Simulation summary

Within r²SCAN+rVV10, triclinic C15H6BrNO3 (P-1) is found to have an energy separation between the two highest valence bands of 0.02 eV.
Within DFT-r2SCAN, monoclinic CaZnGe2O6 (C2/c) is found to have an energy separation between the two highest valence bands of 0.00 eV.
orthorhombic ZrSnO4 (Cmmm) was studied in DFT-r2SCAN, where its energy separation between the two highest valence bands equals 0.58 eV.
Within DFT-r2SCAN, tetragonal LiAuO2 (I4_122) is found to have an energy separation between the two highest valence bands of 0.00 eV.
KNa3Ag2As2 (Pm) was studied in DFT-r2SCAN, where its energy separation between the two highest valence bands equals 0.07 eV.
SrMoON2 (P21/c) was studied in DFT-r2SCAN, where its energy separation between the two highest valence bands equals 0.01 eV.
Within DFT-r2SCAN, monoclinic LaBS3 (P2_1/m) is found to have an energy separation between the two highest valence bands of 0.24 eV.
monoclinic Cs3Bi2P3S12 (P2_1/c) was studied in r²SCAN+rVV10, where its energy separation between the two highest valence bands equals 0.00 eV.
triclinic Na4PbO4 (P-1) was studied in DFT-r2SCAN, where its energy separation between the two highest valence bands equals 0.00 eV.
NaNiPaSe3 (Cmcm) was studied in DFT-r2SCAN, where its energy separation between the two highest valence bands equals 0.00 eV.
trigonal Sr5Bi2Te2S6 (P-3m1) was studied in r²SCAN+rVV10, where its energy separation between the two highest valence bands equals 0.44 eV.
Within DFT-r2SCAN, monoclinic Ca2MgMoO6 (C2/m) is found to have an energy separation between the two highest valence bands of 0.10 eV.
monoclinic Mg4Zn3Sb2O12 (C2/c) was studied in DFT-r2SCAN, where its energy separation between the two highest valence bands equals 0.00 eV.
Within r²SCAN+rVV10, monoclinic Rb2NdErTe4 (P2/m) is found to have an energy separation between the two highest valence bands of 0.00 eV.
Within r²SCAN+rVV10, orthorhombic RbK5O2Cl2 (Amm2) is found to have an energy separation between the two highest valence bands of 0.00 eV.
Within r²SCAN+rVV10, tetragonal Rb2NaScBr6 (I4/m) is found to have an energy separation between the two highest valence bands of 0.00 eV.
triclinic C18H12FNO3 (P-1) was studied in r²SCAN+rVV10, where its energy separation between the two highest valence bands equals 0.21 eV.
Within r²SCAN+rVV10, monoclinic CHN5O2 (P2_1) is found to have an energy separation between the two highest valence bands of 0.00 eV.
monoclinic K2UHfN4 (P2/m) was studied in DFT-r2SCAN, where its energy separation between the two highest valence bands equals 0.56 eV.
triclinic C10H12F6NO2P (P-1) was studied in r²SCAN+rVV10, where its energy separation between the two highest valence bands equals 0.17 eV.
Within DFT-r2SCAN, monoclinic AuGeP (C2) is found to have an energy separation between the two highest valence bands of 0.44 eV.
Within DFT-r2SCAN, NbOF3 (P212121) is found to have an energy separation between the two highest valence bands of 0.00 eV.
orthorhombic Rb3AgGe4 (Pmmn) was studied in DFT-r2SCAN, where its energy separation between the two highest valence bands equals 0.00 eV.
Within r²SCAN+rVV10, tetragonal Cu2TeI4 (I4/m) is found to have an energy separation between the two highest valence bands of 0.05 eV.